First-principles data

| compound | space group | case | theory | remark | result |
|---|---|---|---|---|---|
| titanium vanadium carbide Ti7VC4 | No. 160 | neutral point defect Va_{C} (next to 6 Ti), 24-atom host supercell | hybrid DFT (HSE06) | - | electronic DOS in a window of about ±0.4 eV centered on the Fermi energy 0.515 states/eV per atom |
| tungsten ruthenium selenide W2RuSe4 | No. 2 | - | hybrid DFT (HSE06) | - | cell length a 6.666 Å; length of lattice vector b 6.673 Å; unit-cell parameter c 6.830 Å; ρ_calc 8.627 g/cc; average nearest-neighbour interatomic distance 2.494 Å; shortest interatomic distance d_min 2.467 Å |
| intermetallic Ag5In4 | No. 2 | - | DFT (r2SCAN) | - | electronic DOS in a window of about ±0.4 eV centered on the Fermi energy 0.318 states/eV per atom |
| MgNi3 | P63/mmc | (0001) surface, 4.1 Å film | DFT (PBEsol) | doubtful | net magnetization 0.4 Bohr magnetons per atom |